DFT results

bare Cu(111) against SiOCH (modelled by methylated amorphous SiO$_{2}$ with 2.8 Si-CH$_{3}$ and 1.4 OH per nm²), initial uptake of bis(ethylcyclopentadienyl)ruthenium after the inhibitor 2,2,6,6-tetramethyl-3,5-heptanedione (enol) (100 Pa; a full layer wherever it stays), precursor pressure at the surface 10 Pa by transition-state theory on r²SCAN+rVV10 (no better than guessing on published processes) (remark: this method missed its lab check on sticking probabilities; first steps on ideal surfaces, not a film's selectivity; one patch of a glass that a learned potential made; the slab may have a lower form; this approach missed its lab check on selectivity; uptake on Cu(111) may be too high; uptake on SiOCH may be too high) → base-10 logarithm of the uptake rate on Cu(111) relative to SiOCH at 250 °C 8.5, base-10 logarithm of the uptake rate on Cu(111) relative to SiOCH at 350 °C 6.4